Computed values

compound  space group  case  method  WF [eV]
LaAg2Zn  R-3m, No. 166  (11-20) slab, thickness t = 6.9 Å  HSE12+SOC  3.42